First-principles data

YCuMnO4 (P2/m) | r²SCAN+U | volume: 12.3 Å³/atom
Ti2ReO6 (P2_1/c) | r²SCAN+U | volume: 10.6 Å³/atom
MgZnScAlS5 (Pm) | optB86b-vdW | volume: 21.3 Å³/atom
Cr2GeO5 (P-1) | r²SCAN+U | volume: 9.9 Å³/atom
Ti4CrMnInAl (Pmm2) | r2SCAN meta-GGA | volume: 16.7 Å³/atom
Mg2SnMoSe6 (P1) | r²SCAN+rVV10 | volume: 23.6 Å³/atom
CsMnIrH6 (P3m1) | r2SCAN meta-GGA | volume: 20.4 Å³/atom
LiMnSe2 (Pnnm) | r2SCAN meta-GGA | volume: 19.1 Å³/atom
Hg5GaP2O (P-1) | r²SCAN+rVV10 | volume: 22.9 Å³/atom
SrYO2 (P2_1/m) | r2SCAN meta-GGA | volume: 18.7 Å³/atom
Cu3ZnO4 (C222) | r2SCAN meta-GGA | volume: 11.0 Å³/atom
BaNiInO4 (P2/m) | r²SCAN+U | volume: 18.3 Å³/atom
Na2V2(PO4)(SO4)F3 (P42/m) | r²SCAN+U | volume: 12.8 Å³/atom
Ti2Nb3C (P-1) | r2SCAN meta-GGA | volume: 15.6 Å³/atom
(KrF2)(ClF5) (P2_12_12_1) | r²SCAN+rVV10 | volume: 15.4 Å³/atom
CaPd4Ga3 (P6_3/mmc) | r2SCAN meta-GGA | volume: 16.7 Å³/atom
NaCe2Cl6 (P4_2/m) | r²SCAN+U | volume: 23.8 Å³/atom
Zr2O (Pnnm) | r2SCAN meta-GGA | volume: 15.9 Å³/atom
Pt4AsS3 (P-42m) | r2SCAN meta-GGA | volume: 19.3 Å³/atom
GeAs2S5 (P2/c) | r²SCAN+rVV10 | volume: 24.0 Å³/atom
Zr2CuSi (Pnma) | r2SCAN meta-GGA | volume: 17.5 Å³/atom
Bi2Fe2O7 (P1) | r²SCAN+U | volume: 12.6 Å³/atom
Ni2GeTe5 (P-3m1) | r²SCAN+rVV10 | volume: 23.9 Å³/atom
Ba3HfO5 (P4/mmm) | r2SCAN meta-GGA | volume: 18.0 Å³/atom